DFT results

Task: estimate the HSE06 hybrid DFT result for a (100) slab of Cd4ZnTe5 (cadmium zinc telluride) [I-4, No. 82] (film thickness 15.2 Å).
Answer: electron affinity 4.02 eV

Task: estimate the r2SCAN+D3(BJ)-ATM result for neutral V_Sr in SrGaSi (strontium gallium silicide) [I4_1md, No. 109] (supercell size: 30 atoms, reference: pure elements) (remark: doubtful: it includes the strain energy of another functional's geometry).
Answer: defect formation energy 3.38 eV